Computed values

CSi<sub>3</sub>Ti<sub>4</sub> in Pm-3m, cubic was studied in r2SCAN, where its density of states within about 0.4 eV of the Fermi level equals 0.267 states/eV per atom and its highest zone-centre vibration of the computed cell equals 463.2 cm⁻¹.